Simulation summary

1. H|Ge1Si1|H at +0.5% strain with 9×10¹² holes per cm²: r²SCAN Stark shift of the band gap 20 meV, applied gate bias -0.902 V, capacitance equivalent thickness 1.72 nm